Computed values

Within GGA-PBEsol, Pt<sub>2</sub>Ni<sub>3</sub>Al<sub>5</sub> in C2/m is found to have a volume of 13 Å³/atom.